DFT results

r²SCAN+rVV10 with HSE06 band edges run on Dy2O3(110) (Ia-3)/InGaSb2(112) (P-4m2) [zincblende (110)] (remark: 4f levels left out) finished: valence offset (film less substrate) = -2.79 eV, conduction offset (film less substrate) = 2.59 eV
r²SCAN+rVV10 run on C2/c Bi2Se3O10(110) on P63/mmc MoS2(0001) finished: work of separation = 0.198 J/m², shortest distance across = 2.96 Å, interface dipole = -0.0221 eV
r²SCAN+rVV10 run on PtSe2(0001) (P-3m1)/AgInO2(01-12) (R-3m) interface finished: shortest distance across = 2.87 Å, interface dipole = -0.136 eV
r²SCAN+rVV10 with HSE06 band edges run on InOBr/Bi2Se3 bilayer finished: electron barrier from the lower sheet into the upper = 1.13 eV